Simulation summary

Crystal, Symmetry, Case, Method, Remark, Result
baddeleyite (zirconia), -, "selenium replacing oxygen, charge +3, spin 1/2, on the O site with 3 Zr at a mean 2.09 Å, about C1 symmetry, nucleus: Zr with 7 O at 2.03 to 2.30 Å and 1 Se at 3.54 Å, 3.54 Å from the atom with the most spin", HSE06, this charge is never the stable one; the isotropic part is numerically unsure by about 3 MHz; the isotropic part lacks core polarization, A(⁹¹Zr) principal value (smallest in magnitude) -2.86 MHz; ⁹¹Zr hyperfine interaction tensor eigenvalue of second-largest magnitude -3.36 MHz; ⁹¹Zr hyperfine interaction tensor eigenvalue of greatest magnitude -7.26 MHz
near-interfacial H_i defect in the SiO2-on-4H-SiC(1-100) structure, -, "1.8 Å into the 4H-SiC from interface 2, bonded to 1 Si at charge +1, bonded to 1 Si at charge -1", HSE06, one site in one model; the defect moves or rebonds away from this site, "M_tot (spin) for charge state +1 0.00 Bohr magnetons; shortest interatomic distance from the H atom to a bonded neighbour, Si, charge state +1 1.456 Å; atomic charge of H in the intrinsic atomic orbital basis, charge state +1 -0.17 e"
diamond-cubic germanium, "Fd-3m, no. 227", "sulfur at a substitutional site next to gallium at a substitutional site, total magnetic moment 0 μB for q = +1 and 1 μB for q = 0", HISS, such values missed their lab check, "reorganization energy in charge state +1, from the optimized geometry of charge state 0 0.05 eV; Huang–Rhys factor in charge state +1, starting from the geometry of charge state 0 3.6; ħω_eff, charge state q = +1, along the +1/0 configuration coordinate 14 meV; reorganization energy in charge state 0, from the optimized geometry of charge state +1 0.04 eV; Huang–Rhys factor in charge state 0, starting from the geometry of charge state +1 3.2; ħω_eff, charge state q = 0, along the +1/0 configuration coordinate 13 meV"
amorphous In-Ga-Zn oxide (In:Ga:Zn = 2:1:2), -, "Ga atom (bonded to 5 O at 1.88 to 2.02 Å), defect-free, quenched sample 6", r2SCAN, such values missed their lab check; a learned potential made the glass, nuclear quadrupole coupling constant C_Q of ⁷¹Ga 27.5 MHz; quadrupole asymmetry parameter η 0.30
"rutile GeO2:Sn (P42/mnm) with Sn_Ge on 6.25% of Ge sites, 2.2×10²¹ cm⁻³", -, "neutral dopants on a regular lattice, r2SCAN cell of the dopant-free crystal, SOC off", r2SCAN, not checked against measurements, "energy shift of the top of the valence band on doping, with the cores of the host atoms lined up -0.023 eV; Bloch spectral weight of the VB edge 99 %; VBM weight on Sn 0.0 %; ΔEC on doping (host-core aligned) 0.122 eV; spectral weight retained by the conduction band edge 99 %; Sn character of the CBM 3.0 %"
a Ge dangling bond (backed by two Ge and one Si) with added F near the interface of SiO2 on relaxed Si0.25Ge0.75(001), -, 0.5 Å into the Si0.25Ge0.75 from interface 2, HISS, "one site in one model; the site was built around H, so may be tight; a lower structure may be missing; not checked against measurements", "E_bind of F (isolated-atom reference, positive = stable against loss of the atom), same charge 0 with and without the atom 4.73 eV; energy cost of removing the bound F as a free atom with the Fermi energy at the valence band edge Ev of Si0.25Ge0.75 4.73 eV; binding energy relative to an isolated F atom with the Fermi level at midgap of Si0.25Ge0.75 (positive = bound) 4.73 eV; energy released on binding a free F atom with the Fermi level at the bottom of the Si0.25Ge0.75 conduction band 4.25 eV"
the reaction HCOOH* → COOH* + H* on Ru(0001) precovered with 1.9 chd per nm², -, "1.59 nm² cell, chd: 1,3-cyclohexadiene", RPBE//rev-vdW-DF2, the clean surface's cell may differ in width, "ΔEa,app (covered − clean), with gas-phase reference states 0.20 eV"
amorphous InGaZnO4 generated with a cooling rate of 3 K/ps, -, "Zn atom (bonded to 5 O at 1.91 to 2.43 Å), pristine, quenched model 6", r2SCAN, such values missed their lab check; a learned potential made the glass, ⁶⁷Zn C_Q -33.0 MHz; quadrupole asymmetry parameter η 0.60